Calculated properties

Task: estimate the r²SCAN+U result for wolframite-type ferric niobate (011) (top layer O, then Fe).
Answer: depth of empty surface states below the conduction band minimum 0.28 eV and average surface stress (fxx + fyy)/2 (positive in tension) 0.3 N/m